NiFe2Se4 (C2/m), (001) surface, 5.2 Å film; PBEsol+DMFT; largest lasting moment of a d shell in the paramagnet: 0.557 μB; largest instantaneous moment of a d shell: 1.887 μB; mass enhancement of the quasiparticles: 1.499
CaNiSi3 (I4mm), neutral Si vacancy (5-fold site), 25-atom cell, from the pure elements; MS-B86bl (remark: doubtful: it includes the strain energy of another functional's geometry); formation energy: 1.13 eV
Pd3NiSe4 (P42/m); sX-LDA (remark: doubtful: the average over energy may be far from the value at the Fermi level itself, and can even change the other way); density of states within about 0.4 eV of the Fermi level: 0.105 states/eV per atom
tetragonal Ni5GaBi (P4/mmm), point defect In(Bi), 1 in 4; vdW-DF2 (remark: doubtful: it includes the strain energy of another functional's geometry); substitution energy: -0.51 eV
stannite copper zinc tin sulphide, point defect Pd(Sn), 1 in 4; r2SCAN meta-GGA; lattice constant a: 5.414 Å; lattice constant c: 10.64 Å; mean distance from the doped site to its 4 nearest neighbours: 2.345 Å; change in volume per atom: -1.672 %
hexagonal Ti4GeN3 (P6_3/mmc), point defect C(N) (site 1 of 2), 16.7% C; HSE06 hybrid DFT; density of states within about 0.4 eV of the Fermi level: 0.314 states/eV per atom
La3Sb (Pm-3m), Ga substituting for Sb, 1 in 8; HSE06 hybrid DFT; density of states within about 0.4 eV of the Fermi level: 0.981 states/eV per atom
tetragonal Sr8Sb5S (I-4), point defect V(Sb)^{0} (site 1 of 2), 28-atom cell, from the pure elements; r2SCAN meta-GGA; formation energy: 1.55 eV
monoclinic CaLaO4 (Cm), (010) surface, 8.0 Å film; DFT-LDA (remark: doubtful: it includes the strain energy of another functional's geometry); surface energy: 0.91 J/m²
hexagonal YAgAl (P-6m2), (11-20) surface, 9.1 Å film; HSE06 hybrid DFT (remark: doubtful: it includes the strain energy of another functional's geometry); surface energy: 1.40 J/m²
cubic LaIrGe (P2_13), (001) surface, 9.7 Å film; vdW-DF2; work function: 3.30 eV
orthorhombic ordered In0.5Ga0.5As (Pmc2_1), (010) surface, 14.4 Å film; r2SCAN meta-GGA; ionization potential: 4.96 eV
monoclinic ordered Hf0.6Ti0.4SSe (Cm); rVV10; formation energy: -1.38 eV per atom
cubic TiRhCoSn (F-43m); r2SCAN meta-GGA (remark: not the ground state); lattice constant a: 6.216 Å
tetragonal CaAuGa6 (P4/mmm), point defect Cd(Au), 1 in 4; HISS; density of states within about 0.4 eV of the Fermi level: 0.238 states/eV per atom
CdHg2Te3 (Cc), (010) surface, 13.8 Å film; Stillinger-Weber (force field); surface energy: 0.51 J/m²